First-principles data

monoclinic HfO2 (P21/c), In on Hf's site next to In on Hf's site, charge -1, spin 1/2, about C1 symmetry, nucleus: O with 2 Hf at 2.01 to 2.04 Å and 1 In at 2.22 Å, 2.74 Å from the atom with the most spin; r2SCAN on HSE06 geometries (remark: this charge is never the stable one; in a test radical the isotropic part was over 25% off the all-electron value); Fermi contact hyperfine coupling a_iso of ¹⁷O -9.54 MHz; uniaxial hyperfine constant b of the oxygen-17 nucleus (A∥ = a + 2b) -10.8 MHz